DFT-r2SCAN run on CdHg₂Zn₃Se₆ (space group No. 25) finished: formation energy = -0.62 eV/atom